Computed values

carbon substituting for oxygen together with added hydrogen near the amorphous HfO2/amorphous In3GaZn2O8 interface (d_int = 2.5 Å (in a-In3GaZn2O8, from interface #1)) was studied in HSE06 (remark: one site in one model; shallow levels aren't counted; the passivant doesn't stay bonded at the defect; includes a wider rearrangement of the stack; its depth differs with its charge), where its stable charge state at the VBM of amorphous In3GaZn2O8 equals 7 e and its stable charge state with the Fermi level at the conduction band minimum of a-In3GaZn2O8 equals 5 e.